[LDA+U] TiVO4 (I41md), (100) surface, 9.7 Å film: calculated band gap = 0.0 eV
[PBEsol] RuIr3 (C2/m), Ni substituting for Ir (site 3 of 3), 1 in 24: substitution energy E_sub = 0.3 eV
[TASK] Na₂AgCl₃(100) slab (I4/mmm), 7.8 Å film: ionisation energy = 5.3 eV
[HSE06] Sn₅Se₄(010) slab (P2₁/c), 11.4 Å film: ionisation energy = 4.5 eV
[PBEsol] ordered Sc₀.₅In₀.₅N(11-20) slab (P3m1), 7.1 Å film: surface formation energy = 1.5 J m⁻²
[r2SCAN] copper germanide(100) slab (I4/mmm), 14.7 Å film (remark: doubtful): DOS near EF (about ±0.2 eV) = 0.355 states/eV per atom
[PBEsol+DMFT] Ti2CuAl3 (P63/mmc), neutral Al vacancy, 36-atom cell: largest long-lived d-shell local moment in the paramagnetic state = 0.491 Bohr magnetons, largest instantaneous d-electron local moment = 1.710 Bohr magnetons
[r2SCAN] MgVO₃ (Cmcm), As(O) defect (4-fold site), 1 in 18: net spin magnetic moment per cell = 5 Bohr magnetons, largest local magnetic moment (spin contribution) = 0.789 Bohr magnetons
[r2SCAN+rVV10] ZrVO4 (P2/c): largest local magnetic moment (spin contribution) = 0.827 Bohr magnetons
[r2SCAN+SOC] RhIn₅ (Pmma), Tl(In) defect (site 2 of 4), 1 in 20: DOS near EF (about ±0.4 eV) = 0.341 states/eV per atom
[vdW-DF2] BaPd₃Ga₂ (P6/mmm), Al(Ga) defect, 1 in 12: DOS near EF (about ±0.4 eV) = 0.341 states/eV per atom
[HSE06] Y₂HfP₃ (I4/mmm): DOS near EF (about ±0.4 eV) = 0.230 states/eV per atom
[PBEsol] HgGa₂Po₄(101) slab (I-42m), 11.0 Å film: conduction band minimum below the vacuum level = 4.1 eV
[SevenNet-0 (machine-learned potential)] Ti₆N (C2/m), Hf(Ti) defect, 1 in 24: substitution energy E_sub = 0.1 eV
[PET-MAD-S 1.6 (machine-learned potential)] NbPt₂ (Immm), In(Nb) defect, 1 in 9: substitution energy E_sub = 1.3 eV
[PBEsol] C14 Be₂W, neutral W(Be) defect (site 2 of 2), 36-atom cell, Be-rich: formation enthalpy = 4.5 eV
[r2SCAN+SOC] LaYGa₂(110) slab (P4/mmm), 20.5 Å film (remark: doubtful: it includes the strain energy of another functional's geometry): surface formation energy = 1.0 J m⁻²
[rev-vdW-DF2] Ca₂Mg₃Ga (R-3m) (remark: doubtful: it includes the strain energy of another functional's geometry): formation enthalpy = -0.2 eV atom⁻¹
[r2SCAN+SOC] TaNb₂W₃C₃ (P3m1), neutral Nb(Ta) defect, 36-atom cell, from the pure elements: formation enthalpy = 0.1 eV
[HSE06] Mn2Fe2Co (Cm): calculated band gap = 0.0 eV
[PBEsol] Ta2VFe3 (P63/mmc): formation enthalpy = -0.3 eV atom⁻¹
[HSE06] TiW3O8 (P2): calculated band gap = 0.0 eV
[HSE06] PuOsB₄(010) slab (Cmmm), 9.4 Å film (remark: not the ground state): calculated band gap = 0.0 eV
[SevenNet-l3i5 (machine-learned potential)] LaZn2In (Pmma) (remark: without LO-TO splitting): ω_max(Γ) = 173 cm-1